Computed values

At the MACE-MPA-0 (machine-learned potential) level, orthorhombic Sn2SiHfO8 in No. 47 (remark: doubtful: the cell and its end members may not have kept one structure) shows an energy of mixing ΔE_mix (reference states: Sn3HfO8 and Si3HfO8, both in space group Pmmm) of 87.47 meV/atom.